Simulation summary

| Compound | Symmetry | System | Method | Calculated minimum direct energy gap [eV] | lab value |
|---|---|---|---|---|---|
| Tl2N2O3S3 | Pm | - | HSE06@PBE | 1.743 | - |
| rutile GeO2 | P42/mnm | +0.5% biaxial strain in the (001) plane | DFT (PBEsol) | 1.514 | unstrained GeO2 (rutile, P42/mnm): band gap = 4.68 eV |